formula & space group & case & theory & result & measured \\
\hline
Y2Ni2I & P63/mmc & - & r2SCAN+rVV10 & ρ 6.16 g/cm³; decomposition energy (negative if stable) 2 meV per atom; cohesive energy (E$_{coh}$) 4.71 eV/atom; density of states at the Fermi energy 0.84 per eV per atom & - \\
LiLa$_{4}$NiO$_{8}$ (lithium lanthanum nickel oxide) & No. 65 & - & r2SCAN+U & ρ 6.85 g/cm³; decomposition energy (negative if stable) -38 meV per atom & - \\
TlCuMnF$_{6}$ (thallium copper manganese fluoride) & No. 15 & - & DFT (r2SCAN) & ρ 5.29 g/cm³; decomposition energy (negative if stable) 22 meV per atom; cohesive energy (E$_{coh}$) 3.94 eV/atom & - \\
ZrS$_{2}$Br$_{2}$ & No. 12 & - & r2SCAN+rVV10 & ρ 3.97 g/cm³; decomposition energy (negative if stable) -8 meV per atom; cohesive energy (E$_{coh}$) 4.39 eV/atom & - \\
CuS & F-43m & - & r2SCAN+rVV10 & ρ 4.66 g/cm³; cohesive energy (E$_{coh}$) 3.88 eV/atom; density of states at the Fermi energy 0.807 per eV per atom & CuS (P63/mmc): density = 4.6 g/cm³ (288 to 298 K), cohesive energy = 670.2 kJ/mol, or 3.473 eV per atom (standard enthalpy of atomisation at 298 K) \\
AuCs$_{6}$SbPo & No. 44 & - & r2SCAN+rVV10 & ρ 4.27 g/cm³; decomposition energy (negative if stable) 65 meV per atom; cohesive energy (E$_{coh}$) 2.17 eV/atom & - \\
NiAs-type chromium(II) selenide & - & - & r2SCAN+rVV10 & ρ 5.72 g/cm³; decomposition energy (negative if stable) 42 meV per atom; cohesive energy (E$_{coh}$) 3.91 eV/atom; density of states at the Fermi energy 0.31 per eV per atom & density = 6.1 g/cm³ \\
cubic perovskite rubidium calcium bromide & - & - & r2SCAN+rVV10 & ρ 3.40 g/cm³; decomposition energy (negative if stable) 40 meV per atom; cohesive energy (E$_{coh}$) 3.68 eV/atom & - \\
digold trioxide & No. 43 & - & r2SCAN+rVV10 & ρ 11.32 g/cm³; decomposition energy (negative if stable) -63 meV per atom; cohesive energy (E$_{coh}$) 3.41 eV/atom & density = 10.61 g/cm³ \\
U$_{5}$CAs$_{2}$S$_{2}$ & No. 12 & - & DFT (r2SCAN) & ρ 10.64 g/cm³; decomposition energy (negative if stable) 64 meV per atom; cohesive energy (E$_{coh}$) 5.84 eV/atom; density of states at the Fermi energy 0.60 per eV per atom & - \\
Ti$_{7}$Ta$_{2}$C$_{6}$ (titanium tantalum carbide) & No. 148 & - & DFT (r2SCAN) & ρ 6.94 g/cm³; cohesive energy (E$_{coh}$) 7.12 eV/atom; density of states at the Fermi energy 0.686 per eV per atom & - \\
CsAgCl2 & C2/c & - & DFT (r2SCAN) & ρ 3.99 g/cm³; decomposition energy (negative if stable) 18 meV per atom & - \\
Sr$_{2}$InTaO$_{6}$ (strontium indium tantalum oxide) & No. 155 & - & DFT (r2SCAN) & ρ 6.96 g/cm³; decomposition energy (negative if stable) 38 meV per atom; cohesive energy (E$_{coh}$) 6.04 eV/atom & - \\
LiThNF2 & I41/amd & - & r2SCAN+rVV10 & ρ 7.34 g/cm³; decomposition energy (negative if stable) 79 meV per atom; cohesive energy (E$_{coh}$) 6.03 eV/atom & - \\
sodium aurate & No. 47 & - & DFT (r2SCAN) & ρ 7.86 g/cm³; decomposition energy (negative if stable) 62 meV per atom; cohesive energy (E$_{coh}$) 3.38 eV/atom & - \\
Mn-Co-Zn compound MnCo$_{2}$Zn$_{2}$ & No. 92 & - & DFT (r2SCAN) & ρ 7.97 g/cm³; cohesive energy (E$_{coh}$) 3.22 eV/atom; density of states at the Fermi energy 0.37 per eV per atom & - \\
U$_{4}$CrSi$_{3}$ (uranium chromium silicide) & No. 140 & - & DFT (r2SCAN) & ρ 11.48 g/cm³; cohesive energy (E$_{coh}$) 5.24 eV/atom; density of states at the Fermi energy 0.83 per eV per atom & - \\
YUN$_{3}$ (yttrium uranium nitride) & No. 62 & - & DFT (PBE) & ρ 8.63 g/cm³; decomposition energy (negative if stable) 32 meV per atom; cohesive energy (E$_{coh}$) 6.70 eV/atom & - \\
CoMnS$_{2}$ (cobalt manganese sulfide) & No. 186 & - & DFT (r2SCAN) & ρ 3.77 g/cm³; decomposition energy (negative if stable) 29 meV per atom; cohesive energy (E$_{coh}$) 4.25 eV/atom & - \\
Ti$_{2}$Rh$_{6}$B (titanium rhodium boride) & No. 123 & - & DFT (r2SCAN) & ρ 9.89 g/cm³; decomposition energy (negative if stable) 77 meV per atom; cohesive energy (E$_{coh}$) 6.01 eV/atom; density of states at the Fermi energy 0.57 per eV per atom & - \\
Ag$_{3}$PSe$_{4}$ & No. 31 & - & r2SCAN+rVV10 & ρ 5.86 g/cm³; decomposition energy (negative if stable) 15 meV per atom; cohesive energy (E$_{coh}$) 3.12 eV/atom & - \\
Heusler GaTiFe$_{2}$ & - & - & DFT (PBE) & ρ 7.69 g/cm³; decomposition energy (negative if stable) -27 meV per atom; cohesive energy (E$_{coh}$) 4.79 eV/atom; density of states at the Fermi energy 0.92 per eV per atom & - \\
LaScGe (lanthanum scandium germanide) & No. 139 & - & DFT (r2SCAN) & ρ 5.45 g/cm³; density of states at the Fermi energy 0.51 per eV per atom & - \\
ScPt$_{3}$B$_{2}$ (scandium platinum boride) & No. 191 & spin-paired calculation & DFT (r2SCAN) & ρ 13.34 g/cm³; cohesive energy (E$_{coh}$) 6.09 eV/atom; density of states at the Fermi energy 0.65 per eV per atom & - \\
YRhPtSi$_{2}$ (yttrium rhodium platinum silicide) & No. 129 & - & DFT (r2SCAN) & ρ 8.77 g/cm³; cohesive energy (E$_{coh}$) 6.02 eV/atom; density of states at the Fermi energy 0.522 per eV per atom & - \\
ordered Ga$_{0.5}$Al$_{0.5}$S & No. 19 & - & DFT (r2SCAN) & ρ 2.93 g/cm³; cohesive energy (E$_{coh}$) 3.88 eV/atom & - \\
Li$_{2}$NiN (lithium nickel nitride) & No. 191 & - & DFT (PBE) & ρ 3.27 g/cm³; cohesive energy (E$_{coh}$) 3.66 eV/atom; density of states at the Fermi energy 0.34 per eV per atom & - \\
PrCr2B6 & Immm & - & DFT (PBE) & ρ 5.99 g/cm³; density of states at the Fermi energy 0.48 per eV per atom & - \\
K$_{2}$SbI$_{6}$ & No. 14 & - & r2SCAN+rVV10 & ρ 4.36 g/cm³; decomposition energy (negative if stable) 35 meV per atom; cohesive energy (E$_{coh}$) 2.38 eV/atom; density of states at the Fermi energy 0.69 per eV per atom & - \\
Li$_{4}$LaGe$_{2}$ (lithium lanthanum germanide) & No. 166 & - & DFT (r2SCAN) & ρ 3.77 g/cm³; decomposition energy (negative if stable) 32 meV per atom; cohesive energy (E$_{coh}$) 3.10 eV/atom; density of states at the Fermi energy 0.45 per eV per atom & - \\
RbNbOCl4 & P4 & - & DFT (r2SCAN) & ρ 2.88 g/cm³; decomposition energy (negative if stable) 14 meV per atom; cohesive energy (E$_{coh}$) 4.22 eV/atom & - \\
ordered In$_{0.8}$Ga$_{0.2}$P & No. 4 & - & DFT (r2SCAN) & ρ 4.63 g/cm³; decomposition energy (negative if stable) 12 meV per atom; cohesive energy (E$_{coh}$) 3.33 eV/atom & - \\